{"formula": "α-aluminum(III) oxide", "case": "(Y_Al + C_O) complex, charge +1, spin 1/2, about C1 symmetry, nucleus: Al with 6 O at 1.84 to 1.97 Å, 2.88 Å from the atom with the most spin", "xc": "DD-PBE0 on HSE06 geometries", "remark": "a lower, rearranged state exists", "aluminum-27 nuclear quadrupole coupling eQV_zz/h [MHz]": 4.40, "site spin magnetisation (Voronoi-cell integration) [electrons]": 0.006}
{"formula": "wurtzite AlN", "sg": "P63mc", "case": "C on N's site next to Ti on Al's site, charge +1, spin 1/2, about C3v symmetry, nucleus: Al with 3 N at 1.87 to 1.89 Å and 1 C at 1.98 Å, 1.98 Å from the atom with the most spin, mean of 3 alike", "xc": "r2SCAN on HSE06 geometries", "aluminum-27 nuclear quadrupole coupling eQV_zz/h [MHz]": 3.44, "site spin magnetisation (Voronoi-cell integration) [electrons]": 0.004}